{"formula": "ZrCo5Rh4", "sg": "#83", "case": "double counting: fixed, bands: r2scan, kelvin: 300", "xc": "r2SCAN+DMFT at 300 K with a fixed double counting, paramagnetic", "PM-state E_gap (DMFT) [eV]": 0.0, "largest long-lived local moment along one axis in paramagnetic DMFT [μB]": 0.56, "maximum DMFT instantaneous local moment √⟨m_z²⟩ [μB]": 1.62}